Simulation summary

rev-vdW-DF2//r²SCAN+rVV10 gives the reaction Br(g) → Br(surface) on initially bare Cu(111), after adsorbing 13.7 Br per nm² (0.66 nm² cell) (remark: r2SCAN+rVV10 missed its lab check; a rebuilt layer, which a real surface needn't reach) an integral reaction energy at this coverage, averaged from zero coverage of -2.39 eV. transition-state theory on ωB97M-V//r²SCAN+rVV10 with a CCSD(T) cluster correction gives the reaction O-H* + AlCl3 → O-AlCl2* + HCl (first ligand exchange) on α-cristobalite SiO2(101) terminated by 4.9 non-geminal single silanol groups per nm² (cell cross-section 1.63 nm² parallel to the surface) (remark: r2SCAN+rVV10 missed its lab check on barriers; a lower path may exist) a log10 of the rate constant in s⁻¹ from the adsorbed state at 100 °C of 3.5, a log10 of the rate constant in s⁻¹ from the adsorbed state at 200 °C of 5.3, a log10 of the rate constant in s⁻¹ from the adsorbed state at 300 °C of 6.4 and a log10 of the rate constant in s⁻¹ from the adsorbed state at 400 °C of 7.3. DFT-HSE06 gives P42/nmc tetragonal ZrO2 containing 3.12% calcium and 6.25% tantalum on the metal sites (0 GPa, Zr29Ta2CaO64 quasirandom supercell, single configuration) (remark: not checked against measurements) a calculated band-gap energy (counting any defect levels) of 5.48 eV. transition-state theory on ωB97M(2)//PBE0-D3(BJ) gives the gas-phase reaction Si(OtBu)4 + NH3 → Si(NH2)(OtBu)3 + tBuOH (remark: not checked against measurements; the barrier from the reactants' complex may be much higher) a log10 k_eff (s⁻¹) per molecule at 100 Pa co-reactant pressure and 200 °C of -16.6, a log10 k_eff (s⁻¹) per molecule at 100 Pa co-reactant pressure and 300 °C of -13.3 and a log10 k_eff (s⁻¹) per molecule at 100 Pa co-reactant pressure and 400 °C of -10.9. transition-state theory with Eckart tunneling on ωB97M-V//ωB97X-D3(BJ) gives the gas-phase ligand exchange Cu(dmap)2 + BH3 → CuH(dmap) + BH2OCH(CH2N(CH3)2)(CH3) (dmap: 1-dimethylamino-2-propoxide) (remark: not checked against measurements; in ωB97M-V at 300 °C it's limited by collisions, so only an upper bound; overstated, as the saddle lies below the reactants) a log10 per-collision reaction probability (HPL, 100 °C) of 0.0, a log10 per-collision reaction probability (HPL, 200 °C) of 0.0, a log10 per-collision reaction probability (HPL, 300 °C) of 0.0 and a log10 per-collision reaction probability (HPL, 400 °C) of -0.2. rev-vdW-DF2 gives the band of the umbrella of SiH3 bonded to Si (one mode per cell) at the reacting site after the step Si2H6(g) → Si2H5* + H* (at the two atoms of one dimer (bare Si and bare Si)) on clean Si0.25Ge0.75(001)-2×1 (2.5 nm² cell) (remark: not checked against measurements; the product may have lower forms) an IR band intensity per simulation cell (electric field along the surface normal) of 8.8 km/mol. PBEsol at r²SCAN's lattice gives a fluorine interstitial defect (F_i) in 4H-SiC (4H polytype, charge -1, C3v symmetry, local vibrational mode: the highest of 2 found about its light atoms, mostly of atoms other than the defect's F) (remark: further local modes may be missing; may lie within the host's longitudinal optical band) a wave number within the harmonic approximation of 956 cm⁻¹. DFT-r2SCAN gives a molybdenum interstitial defect (Mo_i) in monoclinic HfO2 (N↑ − N↓ equivalent to 0 μB at q = 0 and 1 μB at q = -1, higher-lying local minimum at q = 0) (remark: a lower electronic state was found; such barriers missed their lab check, and real ones can be far lower) a ΔEb for electron capture, q = 0 (classical, from potential energy curves along the configuration coordinate) of 0.12 eV. ωB97X-D3(BJ) predicts that the gas-phase insertion SiH(CH3)3 + SiH2 → CH3SiH2SiH(CH3)CH3 has a R_Si–C (reacting bond in reactant 1) of 1.87 angstrom, a Si-C Mayer BO (reacting bond, reactant 1) of 1.11 and a q_Hirshfeld(Si) in the first reactant of 0.36 e. a collision-limit estimate on CCSD(T)//PBE0-D3(BJ) with Lindemann falloff gives the gas-phase reaction CH3N(CH3)CHCH2 → CH3NCHCH2 + CH3 (remark: not checked against measurements) an upper bound on the rate constant as log10(k/s⁻¹), 300 °C, 100 Pa N2 of -7.3. r²SCAN-D4//ωB97X-D3(BJ) predicts that gaseous Rh(EtCp)(cod) (name: (1,5-cyclooctadiene)(ethylcyclopentadienyl)rhodium) (remark: not checked against measurements) has a vertical ionisation energy (VIE) of 6.70 eV and an adiabatic ionization energy of 6.35 eV. LAK on r²SCAN geometries predicts that an O vacancy (charge +1; the missing O was bonded to 1 In and 3 Zn; nearest metals Zn at 1.7 Å, Zn at 1.9 Å, In at 2.1 Å, Zn at 2.5 Å and Ga at 3.6 Å) in amorphous In-Ga-Zn oxide (In:Ga:Zn = 1:1:4) (remark: not checked against measurements; a learned potential made the glass; it may ionize in a larger cell; this form is never the stable one in HSE06) has a standard deviation of the full EPR spectrum due to In, Ga and H hyperfine splittings of 33.3 mT, a square root of the second central moment of the full EPR spectrum due to In, Ga and H hyperfine interactions without the nucleus contributing most of 3.5 mT and a PR_spin (fraction of cell, ≈160 atoms) of 0.084.